formula, symmetry, case, theory, remark, result
PrRu2P2, "I4/mmm, No. 139", -, PBEsol, -, DOS within ~0.2 eV of EF 1.210 states/eV per atom; spin polarization near the Fermi level 61.90 %; maximum site-projected spin moment 1.928 μ_B
NbRh(001) slab, "P21/m, No. 11", 9.7 Å thick, GAM, -, DOS within ~0.2 eV of EF 0.922 states/eV per atom
SrMg2Au(110) slab, "Cmcm, No. 63", 16.4 Å thick, HSE06, doubtful, DOS within ~0.2 eV of EF 0.569 states/eV per atom
TaIrSi(001) slab, "Pnma, No. 62", 14.5 Å thick, PBEsol, -, DOS within ~0.2 eV of EF 0.613 states/eV per atom
ScZr4Co5(101) slab, "P4/mmm, No. 123", 9.2 Å thick, r²SCAN, -, DOS within ~0.2 eV of EF 0.501 states/eV per atom; spin polarization near the Fermi level 43.92 %; maximum site-projected spin moment 1.561 μ_B
Pd4Cu3In2(001) slab, "C2/m, No. 12", 15.9 Å thick, r²SCAN, -, DOS within ~0.2 eV of EF 0.315 states/eV per atom
Sc4PtNi3, R-3m, "(11-20) surface, 4.5 Å film", r²SCAN, doubtful, DOS within ~0.2 eV of EF 0.796 states/eV per atom
HfW2RuO8(010) slab, "Cmm2, No. 35", 6.9 Å thick, PBEsol, -, DOS within ~0.2 eV of EF 0.483 states/eV per atom
Ti3Sn, I4/mmm, "(100) surface, 6.0 Å film", PBEsol, -, DOS within ~0.2 eV of EF 1.410 states/eV per atom
AuAl8, "I4/mmm, No. 139", -, WC, -, DOS within ~0.2 eV of EF 0.328 states/eV per atom
TiMnSe4, C2/m, "sheet, 1 layer", r²SCAN+rVV10, -, DOS within ~0.2 eV of EF 0.248 states/eV per atom; spin polarization near the Fermi level 74.81 %; maximum site-projected spin moment 3.312 μ_B
Rh5Cu, C2/m, "(010) surface, 7.5 Å film", HISS, -, DOS within ~0.2 eV of EF 0.804 states/eV per atom
Pt4NiAg(110) slab, "P4/mmm, No. 123", 3.9 Å thick, LDA, -, DOS within ~0.2 eV of EF 1.607 states/eV per atom; spin polarization near the Fermi level -17.17 %; maximum site-projected spin moment 0.644 μ_B
ScZr4N4(001) slab, "I4/m, No. 87", 4.5 Å thick, PBEsol, -, DOS within ~0.2 eV of EF 0.391 states/eV per atom
Hf4InC2Sb, P-6m2, -, HSE06, -, DOS within ~0.2 eV of EF 0.295 states/eV per atom
Sc3Pt2Sn3, "P-62m, No. 189", -, r²SCAN+SOC, -, DOS within ~0.2 eV of EF 0.432 states/eV per atom
Sc4CP2(010) slab, "Pbam, No. 55", 10.3 Å thick, HSE06, -, DOS within ~0.2 eV of EF 0.630 states/eV per atom
Pd8AgZn2, -, "(010) film, about 10 Å thick (on the ordered crystal's own axes)", r²SCAN, -, DOS within ~0.2 eV of EF 0.933 states/eV per atom
InTeS2(10-10) slab, "R-3m, No. 166", 6.5 Å thick, LDA, doubtful, DOS within ~0.2 eV of EF 0.290 states/eV per atom
Pt8PdAl2(001) slab, "C2/m, No. 12", 11.9 Å thick, WC, -, DOS within ~0.2 eV of EF 0.856 states/eV per atom
EuPdP(11-20) slab, "P63/mmc, No. 194", 8.2 Å thick, HSE06, "doubtful: the cells may be in different spin or electronic states, so their differences needn't come from the stated change", DOS within ~0.2 eV of EF 0.550 states/eV per atom; spin polarization near the Fermi level 35.61 %
MgScAu2Si2(11-20) slab, "P-6m2, No. 187", 6.3 Å thick, TM, -, DOS within ~0.2 eV of EF 0.284 states/eV per atom
Mn3P, Cmcm, "(001) surface, 3.4 Å film", HSE06, not the ground state, DOS within ~0.2 eV of EF 0.343 states/eV per atom; spin polarization near the Fermi level -21.32 %; maximum site-projected spin moment 4.108 μ_B
Ca2Au2Zn, -, "(100) surface slab, around 11 Å in thickness, indices relative to the ordered structure's axes, outermost Ca exchanged for Y", r²SCAN, doubtful, DOS within ~0.2 eV of EF 0.584 states/eV per atom